Simulation summary

TiN(100) (bare) versus OH-terminated a-SiO2 at 4.1 per nm², initial uptake of MoO2Br2 after the inhibitor aniline (100 Pa; a layer with a one-molecule gap in each cell wherever it stays), precursor supplied at 10 Pa by transition-state theory on optB88-vdW//r²SCAN+rVV10 (no better than guessing on published processes) (remark: r2SCAN+rVV10 missed its lab check on sticking probabilities; first steps on ideal surfaces, not a film's selectivity; one patch of a glass that a learned potential made; the limits are for a further step that takes 1 s or no time; the slab has a lower form; this approach missed its lab check on selectivity; uptake on TiN(100) may be too high) => lower limit of log10 of the uptake rate on TiN(100) over that on SiO2 at 250 °C 2.3, lower limit of log10 of the uptake rate on TiN(100) over that on SiO2 at 400 °C 2.9, lower limit of log10 of the uptake rate on TiN(100) over that on SiO2 at 550 °C 3.2, upper limit of log10 of the uptake rate on TiN(100) over that on SiO2 at 250 °C 5.2, upper limit of log10 of the uptake rate on TiN(100) over that on SiO2 at 400 °C 5.1, upper limit of log10 of the uptake rate on TiN(100) over that on SiO2 at 550 °C 5.1